DFT results

ScBr3 (scandium bromide) [C2/m, monoclinic] was studied in r2SCAN+D4, where its ΔH_f equals -1.96 eV atom⁻¹. In the lab, ScBr3 (R-3) shows a formation enthalpy of -743.1 kJ/mol (298 K).